Calculated properties

P42/mnm MnO2(101) on Pnma BaI2(001) | r2SCAN+rVV10 | work of separation 0.65 J/m² | shortest distance across 2.72 Å | interface dipole 0.74 eV
cubic ErMg(100)/cubic Co(100) interface | r2SCAN+rVV10 | work of separation 3.20 J/m² | shortest distance across 2.52 Å | contact potential -1.42 eV
Fm-3m NaH(100) on P63mc AlN(10-10) | r2SCAN+rVV10 | work of separation 1.22 J/m² | shortest distance across 1.72 Å | interface dipole -2.97 eV
trigonal BaMg2Sb2(10-11)/monoclinic As2Te3(001) interface | r2SCAN+rVV10 | work of separation 0.50 J/m² | shortest distance across 2.90 Å | interface dipole -0.59 eV
tetragonal CuAlS2(101)/cubic La2O3(110) interface | r2SCAN+rVV10 | work of separation 1.49 J/m² | shortest distance across 1.72 Å | interface dipole 2.93 eV
tetragonal BaNb4O6(001)/cubic NbIr3(100) interface | r2SCAN+rVV10 | work of separation 2.18 J/m² | shortest distance across 2.15 Å | contact potential -1.50 eV
Ru(0001) on ReB2(11−20) (rhenium diboride structure) | r2SCAN+rVV10 | work of separation 5.51 J/m² | work of adhesion (at most twice the metal's surface energy) 5.51 J/m² | contact angle 46 degrees | spacing 1.82 Å
F-43m AlP(110) on F-43m InSb(110) | r2SCAN+rVV10 | work of separation 0.87 J/m² | shortest distance across 2.52 Å | interface dipole 0.57 eV
P3121 BaZnO2(10-10) on Pnma SrGd2O4(100) | r2SCAN+rVV10 | work of separation 1.49 J/m² | shortest distance across 1.93 Å | interface dipole 1.74 eV
cubic MgAg(110)/orthorhombic Ag2SeO4(011) interface | r2SCAN+rVV10 (remark: this method failed a lab check: work of separation) | work of separation 1.62 J/m²
Pd(111) on Mo2C(111) (ζ-Fe2N structure) | r2SCAN+rVV10 | work of separation 3.83 J/m² | work of adhesion (at most twice the metal's surface energy) 3.78 J/m² | contact angle 0 degrees | spacing 1.57 Å
monoclinic MoO2(010)/hexagonal C(0001) interface | r2SCAN+rVV10 | work of separation 0.31 J/m² | shortest distance across 3.01 Å | contact potential 1.72 eV